First-principles data

formula	symmetry	case	functional	remark	γ_surf [J m-2]
tetragonal double perovskite Ba2O6TaY(100)	-	11.8 Å film	MS1	doubtful: it includes the strain energy of another functional's geometry	1.06
monoclinic CdMgSeTe(010)	Cc	4.4 Å film	TM	doubtful: it includes the strain energy of another functional's geometry	0.33
tetragonal Ti-V-Pt compound TiV4Pt5(110)	P4/mmm	7.6 Å film	r2SCAN	-	2.73
tetragonal Ag-Cu compound AgCu3(110)	P4/mmm	3.8 Å film	PET-OMAD-S (machine-learned potential)	-	1.56
tetragonal SrAgZnSi2 (strontium silver zinc silicide)	I-4m2	(100) surface plane, 4.3 Å film	HSE06	doubtful: it includes the strain energy of another functional's geometry	0.95
wurtzite MgS(11-20)	-	6.0 Å film	r2SCAN	-	0.67
monoclinic Ta-Nb compound Ta10Nb(001)	C2/m	21.3 Å film	r2SCAN+SOC	doubtful: it includes the strain energy of another functional's geometry	2.86
orthorhombic Sc-Ir-Ga compound ScIrGa2(110)	Cmcm	7.7 Å film	rev-vdW-DF2	doubtful: it includes the strain energy of another functional's geometry	1.87
Ti2GaC	R-3m	(11-20) surface, 4.6 Å film	LDA	doubtful: it includes the strain energy of another functional's geometry	2.76
rhombohedral Sc-Ir-Ni compound Sc4IrNi2(0001)	R-3m	21.5 Å film	r2SCAN	-	1.03
zircon-type AsHoO4(110)	-	7.5 Å film	SevenNet-0 (machine-learned potential)	-	0.84
Zr3Pd5	P4/mmm	(110) surface, 4.9 Å film	PBEsol	-	1.61
hexagonal Ta2RuN3 (tantalum ruthenium nitride)	P-62m	(10-10) surface plane, 13.3 Å film	PBEsol	-	3.30
tetragonal Ti-Zn compound Ti8Zn(001)	I4/mmm	3.9 Å film	PET-OMat-S (machine-learned potential)	-	1.41
hexagonal YAuSi (yttrium gold silicide)	P6_3mc	(11-20) surface plane, 10.6 Å film	PET-OMAD-S (machine-learned potential)	-	1.45
hexagonal Sc2Se (scandium selenide)	P6_3/mmc	(10-11) surface plane, 8.9 Å film	LDA	doubtful: it includes the strain energy of another functional's geometry	1.05
monoclinic Sc-Fe-Bi compound Sc4FeBi(001)	C2/c	10.3 Å film	SevenNet-l3i5 (machine-learned potential)	-	1.02
tetragonal CuGe2O7Sr2(100)	P-42_1m	12.4 Å film	SOGGA	doubtful: it includes the strain energy of another functional's geometry	0.91
orthorhombic BaCaZnP2 (barium calcium zinc phosphide)	Cmc2_1	(100) surface plane, 8.3 Å film	optPBE-vdW	doubtful: it includes the strain energy of another functional's geometry	0.95
rhombohedral Co-Pd-Ni compound CoPd3Ni3(11-20)	R3m	5.2 Å film	PBEsol	-	2.13
Ti2CrZn	P4/mmm	(110) surface, 8.7 Å film	r2SCAN+rVV10	-	2.54
tetragonal W-Ni compound WNi4(101)	I4/m	11.9 Å film	MEAM (force field)	-	2.03
tetragonal IrPdGe (iridium palladium germanide)	P4/nmm	(100) surface plane, 9.6 Å film	r2SCAN	-	1.52
trigonal BaMnPtO6 (barium manganese platinum oxide)	P312	(11-20) surface plane, 7.7 Å film	r2SCAN+rVV10	-	1.15
beta-BaF6Zr(110)	-	9.5 Å film	BEEF-vdW	doubtful: it includes the strain energy of another functional's geometry	0.27
monoclinic BaBiGePt2(100)	P2_1/m	14.3 Å film	HISS	doubtful: it includes the strain energy of another functional's geometry	0.69
tetragonal Cu-Sn compound Cu8Sn(001)	I4/mmm	3.7 Å film	PET-OMAD-S (machine-learned potential)	-	1.50
tetragonal Ba-Au-In-Sn compound BaAu2InSn(110)	P4/nmm	4.9 Å film	WC	doubtful: it includes the strain energy of another functional's geometry	0.80
orthorhombic Y-Zn compound YZn3(001)	Pnma	14.9 Å film	PBEsol	-	1.33
tetragonal Ti-Ru-Fe compound Ti6RuFe(100)	I4/mmm	8.5 Å film	PET-OMat-S (machine-learned potential)	-	1.72
orthorhombic Mo-Pt-Ni compound MoPt6Ni5(001)	Immm	5.7 Å film	PET-OMat-S (machine-learned potential)	-	2.07
tetragonal Ti-Rh compound Ti2Rh(001)	I4/mmm	19.4 Å film	PET-OMat-S (machine-learned potential)	-	2.34